Formula  System  Theory  Remark  Result
amorphous oxide of Ga and Zn in the atomic ratio 1:5  O atom (bonded to 4 Zn at 1.93 to 2.06 Å), quenched, defect-free, sample ID 1  LAK on r2SCAN geometries  such values missed their lab check; a learned potential made the glass  oxygen-17 quadrupolar coupling C_Q 3.06 MHz
gas-phase dissociative ionization e⁻ + SnMe(CF3) → Sn(CF3) + CH3⁺ + 2 e⁻  -  r2SCAN-D4//ωB97X-D3(BJ)  not checked against measurements  0 K thermochemical threshold energy 12.38 eV